Calculated properties

YFe2GaC [Cmcm] (u: 4.9, j: 0.64, double counting: fixed, bands: pbesol, kelvin: 600) was studied in PBEsol+DMFT at 600 K with U = 4.9 eV, J = 0.64 eV and a fixed double counting, paramagnetic, where its paramagnetic DMFT band gap equals 0.0 eV, its DMFT mass enhancement equals 1.90, its Sommerfeld constant per formula unit calculated within DMFT equals 44.5 mJ/(mol K²), its max. long-lived local moment mz (DMFT, PM phase) equals 0.67 μB and its max. local √⟨m_z²⟩ (DMFT) equals 1.81 μB.
Ti3Mn2H2 [I4/mmm] (double counting: fixed, bands: r2scan, kelvin: 600) was studied in r2SCAN+DMFT at 600 K with a fixed double counting, paramagnetic, where its paramagnetic DMFT band gap equals 0.0 eV, its DMFT mass enhancement equals 1.40, its Sommerfeld constant per formula unit calculated within DMFT equals 22.7 mJ/(mol K²), its max. long-lived local moment mz (DMFT, PM phase) equals 0.50 μB and its max. local √⟨m_z²⟩ (DMFT) equals 1.96 μB.
dhcp FeH [P6_3/mmc] (double counting: fixed, bands: r2scan, kelvin: 600) was studied in r2SCAN+DMFT at 600 K with a fixed double counting, paramagnetic, where its paramagnetic DMFT band gap equals 0.0 eV, its max. long-lived local moment mz (DMFT, PM phase) equals 1.30 μB and its max. local √⟨m_z²⟩ (DMFT) equals 2.13 μB.
MoMnC [Pna2_1] (double counting: fixed, bands: pbesol, kelvin: 600) was studied in PBEsol+DMFT at 600 K with a fixed double counting, paramagnetic, where its paramagnetic DMFT band gap equals 0.0 eV, its max. long-lived local moment mz (DMFT, PM phase) equals 2.02 μB and its max. local √⟨m_z²⟩ (DMFT) equals 2.72 μB.
Within r2SCAN+DMFT at 600 K with J = 0.5 eV and a fixed double counting, paramagnetic, FeS [P2/c] (j: 0.5, double counting: fixed, bands: r2scan, kelvin: 600) is found to have a paramagnetic DMFT band gap of 0.0 eV, a max. long-lived local moment mz (DMFT, PM phase) of 0.74 μB and a max. local √⟨m_z²⟩ (DMFT) of 1.92 μB. As measured, FeS (phase not stated) has a band gap of 0.1 eV.
La3Fe4Sn13 [Pm-3n] (double counting: fixed, bands: r2scan, kelvin: 600) was studied in r2SCAN+DMFT at 600 K with a fixed double counting, paramagnetic, where its paramagnetic DMFT band gap equals 0.0 eV, its DMFT mass enhancement equals 1.48, its Sommerfeld constant per formula unit calculated within DMFT equals 52.3 mJ/(mol K²), its max. long-lived local moment mz (DMFT, PM phase) equals 0.65 μB and its max. local √⟨m_z²⟩ (DMFT) equals 1.86 μB.
Zr4CoPd4Sn4 [P-43m] (double counting: fixed, bands: r2scan, kelvin: 600) was studied in r2SCAN+DMFT at 600 K with a fixed double counting, paramagnetic, where its paramagnetic DMFT band gap equals 0.0 eV, its max. long-lived local moment mz (DMFT, PM phase) equals 1.44 μB and its max. local √⟨m_z²⟩ (DMFT) equals 1.73 μB.
Within PBEsol+DMFT at 600 K with U = 6.4 eV and a fixed double counting, paramagnetic, Ta2MoFe6 [P6_3/mmc] (u: 6.4, double counting: fixed, bands: pbesol, kelvin: 600) is found to have a paramagnetic DMFT band gap of 0.0 eV, a DMFT mass enhancement of 2.00, a Sommerfeld constant per formula unit calculated within DMFT of 91.7 mJ/(mol K²), a max. long-lived local moment mz (DMFT, PM phase) of 0.89 μB and a max. local √⟨m_z²⟩ (DMFT) of 2.01 μB.